Computed values

Hf₂Co₃Al in P6₃/mmc was studied in DFT (r2SCAN) (remark: without LO-TO splitting), where its maximum zone-center phonon frequency (no LO-TO splitting) equals 407 1/cm. Fr₂TaOCl₅ in I4mm was studied in DFT-PBEsol (remark: without LO-TO splitting), where its maximum zone-center phonon frequency (no LO-TO splitting) equals 904 1/cm. Ta2Fe3Ga in P63/mmc was studied in SevenNet-l3i5 (machine-learned potential) (remark: without LO-TO splitting), where its maximum zone-center phonon frequency (no LO-TO splitting) equals 328 1/cm. Ta₃MoN₄ in P2/m was studied in MACE-MPA-0 (machine-learned potential) (remark: without LO-TO splitting), where its maximum zone-center phonon frequency (no LO-TO splitting) equals 533 1/cm. TiRh₄Al₅ in P4/mmm was studied in DFT-PBEsol (remark: without LO-TO splitting), where its maximum zone-center phonon frequency (no LO-TO splitting) equals 409 1/cm. HfTaSi in P4/nmm was studied in PET-MAD-S 1.6 (machine-learned potential) (remark: without LO-TO splitting), where its maximum zone-center phonon frequency (no LO-TO splitting) equals 353 1/cm. YTaN₂O in Pnma was studied in SevenNet-l3i5 (machine-learned potential) (remark: without LO-TO splitting), where its maximum zone-center phonon frequency (no LO-TO splitting) equals 795 1/cm. Within SevenNet-l3i5+D3(BJ) (machine-learned potential), Mo₂S₃Te in C2/m (remark: without LO-TO splitting) is found to have a maximum zone-center phonon frequency (no LO-TO splitting) of 430 1/cm. Within PET-OMAD-S (machine-learned potential), NaBH₃ in P1̄ (remark: without LO-TO splitting) is found to have a maximum zone-center phonon frequency (no LO-TO splitting) of 2233 1/cm. NbCr in Pm3̄m was studied in MACE-MPA-0 (machine-learned potential) (remark: without LO-TO splitting), where its maximum zone-center phonon frequency (no LO-TO splitting) equals 231 1/cm. NbCrTe₅ in P2₁/m was studied in DFT (r2SCAN) (remark: without LO-TO splitting), where its maximum zone-center phonon frequency (no LO-TO splitting) equals 244 1/cm. PdAu₄In in C2/m was studied in DFT-PBEsol (remark: without LO-TO splitting), where its maximum zone-center phonon frequency (no LO-TO splitting) equals 154 1/cm.